Ti4Si3Ge in P2/m by GGA-PBE (remark: doubtful: it includes the strain energy of another functional's geometry) -> formation enthalpy -0.50 eV per atom